Formula, Case, Functional, Remark, Result
the reaction MoOCl4* → MoCl4* + O* on Mo(110) precovered with 7.1 CH3 per nm², 1.12 nm² cell, RPBE//rev-vdW-DF2, "the barrier may be too high, as the path starts above the reactants' lowest state; the layer rearranges into a higher form than its reference, and a lower one may exist", "saddle-point energy with respect to the gaseous reactant 0.88 eV; change in transition-state energy from the clean surface, with both energies relative to the gas 4.64 eV"
SiCl4* → SiCl3* + Cl* on Rh(111), -, RPBE//rev-vdW-DF2, the saddle is mainly another motion than the bond's breaking, saddle-point energy with respect to the gaseous reactant 1.20 eV
the reaction Ru(PhEt)(chd)* → Ru(cyclo[CH2CHCHCHCHCH])(PhEt)* + H* on Ru(0001) precovered with 7.5 O per nm², "1.59 nm² cell, PhEt: ethylbenzene, chd: 1,3-cyclohexadiene", optB88-vdW//rev-vdW-DF2, the same calculation in rev-vdW-DF2 missed its lab check on clean surfaces' barriers; any barrier to entering the layer is left out, saddle-point energy with respect to the gaseous reactant -1.27 eV
surface reaction MoCl5_ad → MoCl4_ad + Cl_ad on Si-terminated MoSi2(112) (tetragonal phase) in the presence of 19.4 coadsorbed Mo per nm², 1.24 nm² surface supercell, r2SCAN+rVV10//rev-vdW-DF2, the same calculation in rev-vdW-DF2 missed its lab check on clean surfaces' barriers; the saddle has no imaginary mode on a rigid slab; further bonds break past the saddle, saddle-point energy with respect to the gaseous reactant -8.70 eV
the reaction Ir(EtCp)(cod)* → Ir(cyclo[CCH2CH2CHCHCH2CH2CH])(EtCp)* + H* on Ir(111) precovered with 3.7 NH per nm², "1.61 nm² cell, cod: 1,5-cyclooctadiene", RPBE//rev-vdW-DF2, the search may have missed a lower arrangement of the layer; any barrier to entering the layer is left out, saddle-point energy with respect to the gaseous reactant 1.73 eV
reaction Al(CH3CH(CH2)CH3)3* → Al(CH3CH(CH2)CH3)2* + CH3CH(CH2)CH3* on Al/Ni-terminated NiAl(110) precovered with 1.8 (Cp) per nm², 1.64 nm² surface supercell, optB88-vdW//rev-vdW-DF2, the same calculation in rev-vdW-DF2 missed its lab check on clean surfaces' barriers; the saddle has no imaginary mode on a rigid slab; getting through the layer probably has a higher barrier, saddle-point energy with respect to the gaseous reactant -1.22 eV
CH3C(CH2)CH3* → CH3C(CH)CH3* + H* on Cu(111), -, RPBE//rev-vdW-DF2, -, saddle-point energy with respect to the gaseous reactant 2.03 eV